{"formula": "amorphous multicomponent oxide with In, Ga and Zn cations in a mole ratio of 2:1:1", "case": "In atom (with a share of the trapped electrons; neighbours O at 2.18, 2.22, 2.24 and 2.34 Å; nearest metal In at 2.88 Å; 2.0 Å from the defect) at an O vacancy holding one H (charge -1; as H on metal; the missing O was bonded to 3 In and 1 Zn; nearest metals Zn at 1.7 Å, In at 1.9 Å, In at 2.0 Å, In at 2.4 Å and Ga at 3.7 Å)", "xc": "r²SCAN", "remark": "a learned potential made the glass; it may ionize in a larger cell; metals trap two of the electrons, and in HSE06 such forms are almost never as stable as charge +1", "s-electron gain inside the atomic sphere vs. the same atom with no defect": 0.19}